First-principles data

At the PBEsol+D3(BJ) level, a 2D form of As2Sb2SeTe4S (remark: doubtful: it includes the strain energy of another functional's geometry) shows an energy of mixing from As2Sb2SeTe5 and As2Sb2SeS5 as such sheets of 18.91 meV/atom.